Calculated properties

With r2SCAN on r2SCAN+rVV10 geometries, we obtain for a surface Ga atom (bonded to 3 As, and to O of the adsorbate; 0.5 Å below the adsorbate-free surface's top heavy atom; one of 2 alike) beside intact adsorbed Si(OEt)4 on clean (110) surface of GaAs (surface coverage 0.74 nm⁻²) a Bader charge of Ga (ground state) of 0.83 e and a Bader charge of Ga (with the core hole, counting its charge) of 0.79 e.